Simulation summary

- HfO<sub>2</sub>/SiO<sub>2</sub> bilayer on (001) silicon, mean line of the regular Si atoms inside the amorphous SiO2 on the channel's upper face in a stack: PBEsol on HSE06 geometries (remark: one small model of the interface; the frozen core made Si's shifts 12% too large in test molecules) standard deviation of the site-resolved initial-state Si 2p XPS shifts 0.21 eV